Simulation summary

Within BEEF-vdW on rev-vdW-DF2 geometries, an ordered monolayer of the phosphonic acid C12H27O3P (R-PO(OH)2 → RPO3H* + H*, R = dodecyl, H* on a surface anion) on bare wurtzite ZnO(10-10) (remark: not checked against measurements; a small difference, which magnifies errors; at one density or more, a proton has passed between the heads, so the equation gives their average form; at one density or more, protons moved, so the layer isn't quite the equation's product) is found to have a reaction energy per additional molecule as coverage goes from 2.98 to 3.98 nm⁻² (negative if favourable) of -2.6 eV.

A Cl atom (bonded to W, and to Al and Ru of the surface) of intact adsorbed WOCl4 on clean RuAl(110) (surface concentration Γ = 1.00 nm⁻²) was studied in r2SCAN on r2SCAN+rVV10 geometries (remark: at best metastable, as a reacted form is lower), where its Cl Bader charge (ground state) equals -0.65 e, its Cl Bader charge (core-hole state, incl. hole charge) equals -0.08 e and its extra electrons in the adsorbate's Bader volumes with the core hole relative to the ground state (overestimate of charge transfer) equals 0.59.